{"formula": "amorphous InGaZnO4 of low density (5.53 g/cm³)", "case": "In atom (bonded to 5 O; 2.90 Å from the defect) at interstitial H (charge -1; as a hydroxyl; nearest metals Ga at 2.3 Å, Zn at 2.4 Å, Zn at 2.7 Å, Ga at 2.8 Å and In at 2.9 Å)", "xc": "r2SCAN", "remark": "such values missed their lab check, which had only other elements; a learned potential made the glass; metals trap two of the electrons, and in HSE06 such forms are almost never as stable as charge +1", "nuclear quadrupole interaction constant C_Q(¹¹⁵In) [MHz]": -61, "EFG asymmetry parameter η": 0.40}